[transition-state theory on r²SCAN+rVV10] dried amorphous SiO2, with strained, exposed Si and 1.4 free OH per nm², reaction O-H* + Si2Cl6 → O-Si(SiCl3)Cl2* + HCl (first ligand exchange; SiCl3 = trichlorosilyl), periodic cell with a 1.45 nm² cross section (remark: this method missed its lab check on barriers; one patch of a glass that a learned potential made): log10 of the reaction rate per free site (s⁻¹) from the gas phase at 1 Torr and 100 °C = -2.9, log10 of the reaction rate per free site (s⁻¹) from the gas phase at 1 Torr and 200 °C = -2.5, log10 of the reaction rate per free site (s⁻¹) from the gas phase at 1 Torr and 300 °C = -2.3, log10 of the reaction rate per free site (s⁻¹) from the gas phase at 1 Torr and 400 °C = -2.1